Calculated properties

r2SCAN+rVV10 gives a Ca4As2O(001)/MgCN2(01-12) junction a work of separation of 0.507 J/m², a shortest distance across of 2.53 Å and an interface dipole of 0.223 eV.
r2SCAN+rVV10 predicts that a PdCoO2(0001)/TeO3(0001) junction (remark: this method failed a lab check: work of separation) has a work of separation of 3.53 J/m².
r2SCAN+rVV10 gives a CaS(100)/BaHfN2(001) junction a work of separation of 1.12 J/m², a shortest distance across of 2.79 Å and an interface dipole of 2.24 eV.
r2SCAN+rVV10 predicts that R-3m PdCoO2(01-15) on P63/mmc Ti2AlC(0001) has a work of separation of 5.14 J/m², a shortest distance across of 1.91 Å and a contact potential of 0.867 eV.
r2SCAN+rVV10 gives an ErSb(100)/Yb(100) junction a work of separation of 1.22 J/m² and a shortest distance across of 3.04 Å.
r2SCAN+rVV10 gives a Cu(100)/MoB2(10-11) junction a work of separation of 4.08 J/m², a shortest distance across of 2.00 Å and a contact potential of -0.498 eV.
r2SCAN+rVV10 predicts that a CuBr(110)/SrGd2O4(001) junction has a work of separation of 0.827 J/m², a shortest distance across of 1.84 Å and an interface dipole of 1.29 eV.
r2SCAN+rVV10 gives a NaF(100)/BaTe(100) junction, coincidence cell 2 a work of separation of 0.325 J/m², a shortest distance across of 2.88 Å and an interface dipole of -0.979 eV.
r2SCAN+rVV10 predicts that a Co2FeAl(110)/NaCl(100) junction, coincidence cell 3 (remark: this method failed a lab check: work of separation) has a work of separation of 0.327 J/m².
r2SCAN+rVV10 gives P63mc ZnO(0001)A on F-43m BAs(111)B a work of separation of 3.50 J/m², a shortest distance across of 1.40 Å and an interface dipole of -1.07 eV.
r2SCAN+rVV10 gives Fm-3m Co2FeAl(111) on P42/mnm MgSb2O6(001) (remark: this method failed a lab check: work of separation) a work of separation of 3.50 J/m².
r2SCAN+rVV10 gives Fd-3m MgAl2O4(111) on I41/amd SrCu2O2(100) a work of separation of 2.80 J/m², a shortest distance across of 1.72 Å and an interface dipole of -0.999 eV.